Crystal; Symmetry; Functional; Formation energy [eV per atom]
CdHg3ZnSe5; R3m; PBEsol; -0.35